Simulation summary

crystal	case	theory	remark	mean length of the stretching bonds [Å]
bare α-quartz SiO2(0001), closed by siloxane bridges	band of the Hf-Cl stretch of Cl bonded to Hf (one mode per cell) at the reacting site after the step HfCl4 → HfCl3* + Cl*, simulation cell of 1.4 nm²	rev-vdW-DF2	the product may have lower forms	2.311